Computed values

| formula | space group | case | theory | remark | result | measured |
|---|---|---|---|---|---|---|
| RuWCN | P$\bar{6}$m2 | under 12 GPa pressure | PBEsol | - | volumetric strain -3.150 % | - |
| HfSi$_{4}$C$_{5}$ | I$\bar{4}$m2 | - | PBE | - | lowest zone-center optical phonon frequency (negative if imaginary) 102.8 cm^-1 | - |
| BiSbSeTe$_{2}$ | Imm2 | +2.25% [100] uniaxial strain | PBE+D3(BJ) | - | electronic density of states near the Fermi level (within about 0.2 eV) 0.608 states/eV per atom | - |
| CO2 | P43212 | - | PBE | - | density ρ 3.111 g cm⁻³; ⟨d$_{NN}$⟩ 1.380 Å; cell parameter a 4.075 Å; unit cell dimension c 5.659 Å; mean bond length between the C site and its 4 nearest neighbours 1.405 Å | CO2 (solid, Pa-3): density = 1.56 g/cm³ (solid) |
| In4AlPAs4 | Cm | -1% biaxial strain in the (010) plane | PBEsol | doubtful: the gap is so narrow that the bands may be inverted | electron effective mass 0.02 m_0 | - |
| Pt$_{3}$Zn$_{5}$ | Pmm2 | (001)-plane biaxial strain: -0.75% | PBE | - | V/N 14.7 Å³ per atom | - |
| Ti$_{5}$Cr$_{2}$N$_{7}$ | C2/m | C2/m configuration, 38% heteroatomic pairs | PBEsol | - | enthalpy of formation -1.55 eV atom⁻¹ | - |
| SnSiGe$_{2}$O$_{8}$ | P$\bar{1}$ | +1% biaxial strain in (001), no Poisson relaxation | PBEsol | - | directional harmonic mean hole mass ⟨1/m$_{h}$*⟩⁻¹ 1.494 m_0; strain energy E$_{s}$ 2.879 meV atom⁻¹; half-trace of the in-plane stress tensor (compression negative) 4.428 GPa | - |